{"compound": "rock-salt ZrN", "space_group": "Fm3̄m", "system": "uniaxial strain ε = +1% along [110]", "method": "DFT (PBE)", "density of states within about 0.2 eV of the Fermi energy [states/eV per atom]": 0.327, "average electron speed at the Fermi level [10⁵ m/s]": 10.25}
{"compound": "antiperovskite Sc3InC", "space_group": "Pm-3m", "method": "AM05", "remark": "doubtful", "density of states within about 0.2 eV of the Fermi energy [states/eV per atom]": 0.150}
{"compound": "Nb₄AsP₃", "space_group": "C2", "system": "under biaxial strain of +1.5% in the (010) plane", "method": "DFT (r2SCAN)", "remark": "doubtful", "density of states within about 0.2 eV of the Fermi energy [states/eV per atom]": 0.106}
{"compound": "HfNb₂N₃", "space_group": "P3̄m1", "system": "constrained to the TiNb₂N₃ lattice", "method": "DFT (PBE)", "density of states within about 0.2 eV of the Fermi energy [states/eV per atom]": 0.389}
{"compound": "Hf₃Ti₃C₄", "space_group": "P3m1", "system": "under an applied pressure of 16 GPa", "method": "DFT-LDA", "density of states within about 0.2 eV of the Fermi energy [states/eV per atom]": 0.404}
{"compound": "GaAl₃Sb₄", "space_group": "Pmm2", "system": "under an applied pressure of 8 GPa", "method": "LAK", "remark": "doubtful: the k-mesh, or the interpolation on it, may be too coarse", "density of states within about 0.2 eV of the Fermi energy [states/eV per atom]": 0.420}
{"compound": "Ag2PdSn", "space_group": "Pm", "system": "-0.5% biaxial strain in the (100) plane", "method": "DFT (PBE)", "density of states within about 0.2 eV of the Fermi energy [states/eV per atom]": 0.371, "strain energy [meV atom⁻¹]": 0.369, "average in-plane stress (tensile positive) [GPa]": -0.613}
{"compound": "SnSiGe₂", "space_group": "P3m1", "system": "uniaxial strain ε = +1.5% along [112̄0]", "method": "DFT-LDA", "density of states within about 0.2 eV of the Fermi energy [states/eV per atom]": 0.065, "strain energy [meV atom⁻¹]": 1.593, "uniaxial stress (+ tensile, − compressive) [GPa]": 1.540}
{"compound": "BaNi₂AsSb", "space_group": "I4mm", "system": "uniaxial strain ε = +1.5% along [001]", "method": "DFT (PBE)", "density of states within about 0.2 eV of the Fermi energy [states/eV per atom]": 0.711, "strain energy [meV atom⁻¹]": 0.668, "uniaxial stress (+ tensile, − compressive) [GPa]": 0.578}
{"compound": "TaZr₂N₃", "space_group": "I4/mmm", "system": "uniaxial strain ε = +4.5% along [100]", "method": "DFT-LDA", "density of states within about 0.2 eV of the Fermi energy [states/eV per atom]": 0.390}
{"compound": "RuNiAl₂", "space_group": "P4/mmm", "system": "+2% (110) biaxial strain, out-of-plane dimension fixed", "method": "LDA (VWN)", "density of states within about 0.2 eV of the Fermi energy [states/eV per atom]": 0.357, "average electron speed at the Fermi level [10⁵ m/s]": 5.254}
{"compound": "VMnB", "space_group": "Fmmm", "method": "DFT (r2SCAN)", "density of states within about 0.2 eV of the Fermi energy [states/eV per atom]": 0.724, "spin polarization near the Fermi level [%]": 23.61, "largest on-site spin moment [Bohr magnetons]": 1.318}